DFT results

r2SCAN+rVV10 predicts that B2 ThTe has a hyperbolic window width ΔE of 0.00 eV, a chroma C* of 14, a color coordinate L* of 67, an a* of 2, a b* color value (+ yellow, − blue) of 14 and a smallest principal plasma frequency ħω_p of 4.38 eV.
r2SCAN+rVV10 gives Hg9O (space group R-3m) a hyperbolic window width ΔE of 0.00 eV, a chroma C* of 7, a color coordinate L* of 80, an a* of 4, a b* color value (+ yellow, − blue) of -6 and a smallest principal plasma frequency ħω_p of 4.44 eV.
r²SCAN gives Ni6Ga2C (space group Fm-3m) a hyperbolic window width ΔE of 0.00 eV, a chroma C* of 12, a color coordinate L* of 77, an a* of -4, a b* color value (+ yellow, − blue) of 11 and a smallest principal plasma frequency ħω_p of 4.27 eV.
r²SCAN gives Y3AsS2 (space group I4/mmm) a hyperbolic window width ΔE of 0.00 eV, a chroma C* of 28, a color coordinate L* of 50, an a* of 27, a b* color value (+ yellow, − blue) of 6 and a smallest principal plasma frequency ħω_p of 4.58 eV.
r²SCAN predicts that NbMoSeS2 (space group P2_1/m) has a hyperbolic window width ΔE of 0.36 eV, a chroma C* of 3, a color coordinate L* of 67, an a* of 2, a b* color value (+ yellow, − blue) of -2 and a smallest principal plasma frequency ħω_p of 1.02 eV.
r2SCAN+rVV10 gives LuCuAl (space group P-62m) a hyperbolic window width ΔE of 0.00 eV, a chroma C* of 2, a color coordinate L* of 78, an a* of 1, a b* color value (+ yellow, − blue) of -1 and a smallest principal plasma frequency ħω_p of 4.07 eV.
r²SCAN predicts that Ra2Ge (space group Fm-3m) has a hyperbolic window width ΔE of 0.00 eV, a chroma C* of 8, a color coordinate L* of 71, an a* of 3, a b* color value (+ yellow, − blue) of -8 and a planar-surface αs of 60 %.
r²SCAN predicts that YCu (space group Cmcm) has a hyperbolic window width ΔE of 0.00 eV, a chroma C* of 13, a color coordinate L* of 81, an a* of 1, a b* color value (+ yellow, − blue) of 13 and a smallest principal plasma frequency ħω_p of 3.36 eV.
r2SCAN+rVV10 predicts that Rb2TlPo6 (space group P4/mmm) has a hyperbolic window width ΔE of 2.89 eV, a chroma C* of 5, a color coordinate L* of 86, an a* of -1, a b* color value (+ yellow, − blue) of 5 and a smallest principal plasma frequency ħω_p of 0.44 eV.
r²SCAN predicts that IrInSn (space group F-43m) has a hyperbolic window width ΔE of 0.00 eV, a chroma C* of 2, a color coordinate L* of 71, an a* of -1, a b* color value (+ yellow, − blue) of 1 and a smallest principal plasma frequency ħω_p of 7.02 eV.
r2SCAN+rVV10 gives Pt2InSe3 (space group P-3m1) a hyperbolic window width ΔE of 0.00 eV, a chroma C* of 1, a color coordinate L* of 73, an a* of 0.00, a b* color value (+ yellow, − blue) of -1 and a smallest principal plasma frequency ħω_p of 2.47 eV.
r2SCAN+rVV10 predicts that Sn5Sb4Te3 (space group P3m1) has a hyperbolic window width ΔE of 0.00 eV, a chroma C* of 2, a color coordinate L* of 90, an a* of -1, a b* color value (+ yellow, − blue) of -2 and a smallest principal plasma frequency ħω_p of 4.05 eV.
r²SCAN gives AcSbTe (space group I4/mmm) a hyperbolic window width ΔE of 1.18 eV, a chroma C* of 23, a color coordinate L* of 55, an a* of 23, a b* color value (+ yellow, − blue) of -4 and a smallest principal plasma frequency ħω_p of 1.69 eV.
r2SCAN+rVV10 gives BaCdSbP (space group P4/nmm) a hyperbolic window width ΔE of 1.20 eV, a chroma C* of 10, a color coordinate L* of 60, an a* of 1, a b* color value (+ yellow, − blue) of -10 and a smallest principal plasma frequency ħω_p of 0.22 eV.
r2SCAN+rVV10 gives NaTh2Se6 (space group Pmm2) a hyperbolic window width ΔE of 1.84 eV, a chroma C* of 12, a color coordinate L* of 62, an a* of 4, a b* color value (+ yellow, − blue) of 12 and a smallest principal plasma frequency ħω_p of 0.02 eV.
r²SCAN predicts that L12 Pt3In has a hyperbolic window width ΔE of 0.00 eV, a chroma C* of 8, a color coordinate L* of 86, an a* of -5, a b* color value (+ yellow, − blue) of 7 and a smallest principal plasma frequency ħω_p of 4.97 eV.
r2SCAN+rVV10 gives Sn4As3 (space group R-3m) a hyperbolic window width ΔE of 0.00 eV, a chroma C* of 2, a color coordinate L* of 90, an a* of -1, a b* color value (+ yellow, − blue) of -1 and a smallest principal plasma frequency ħω_p of 3.87 eV.
r²SCAN predicts that Y2ScSi2 (space group P4/mbm) has a hyperbolic window width ΔE of 0.00 eV, a chroma C* of 2, a color coordinate L* of 74, an a* of 0.00, a b* color value (+ yellow, − blue) of -2 and a smallest principal plasma frequency ħω_p of 2.13 eV.
r2SCAN+rVV10 gives YZnSi (space group P-6m2) a hyperbolic window width ΔE of 0.00 eV, a chroma C* of 6, a color coordinate L* of 73, an a* of -1, a b* color value (+ yellow, − blue) of 6 and a smallest principal plasma frequency ħω_p of 4.06 eV.
r²SCAN gives Mg5Ga3 (space group I4/mcm) a hyperbolic window width ΔE of 0.00 eV, a chroma C* of 1, a color coordinate L* of 90, an a* of 1, a b* color value (+ yellow, − blue) of 0.00 and a smallest principal plasma frequency ħω_p of 5.34 eV.
r²SCAN predicts that SrGaSi (space group P-6m2) has a hyperbolic window width ΔE of 0.15 eV, a chroma C* of 12, a color coordinate L* of 67, an a* of -5, a b* color value (+ yellow, − blue) of -10 and a smallest principal plasma frequency ħω_p of 3.02 eV.
r²SCAN predicts that LiHfRh2 (space group Fm-3m) has a hyperbolic window width ΔE of 0.00 eV, a chroma C* of 18, a color coordinate L* of 75, an a* of 18, a b* color value (+ yellow, − blue) of 0.00 and a smallest principal plasma frequency ħω_p of 5.65 eV.
r²SCAN predicts that Ca2Pd2Cd (space group Immm) has a hyperbolic window width ΔE of 0.00 eV, a chroma C* of 9, a color coordinate L* of 78, an a* of -4, a b* color value (+ yellow, − blue) of 8 and a smallest principal plasma frequency ħω_p of 4.56 eV.
r²SCAN gives 6R-TaS2 (space group R3m) a hyperbolic window width ΔE of 0.50 eV, a chroma C* of 5, a color coordinate L* of 55, an a* of 4, a b* color value (+ yellow, − blue) of 4 and a smallest principal plasma frequency ħω_p of 0.58 eV.